Crystal, Space group, Method, Result
BaSb2N4, Pnma, r2SCAN+rVV10, ρ 7.49 g cm⁻³; cohesive energy 3.88 eV atom⁻¹
LaMn3Rh4O12, Im-3, "PBEsol+DMFT at 600 K, paramagnetic", largest equal-time local moment ⟨m_z²⟩^(1/2) from dynamical mean-field theory (DMFT) 4.04 μB; largest long-lived local moment along one axis in paramagnetic DMFT 4.0 μB; paramagnetic DFT+DMFT gap 1.8 eV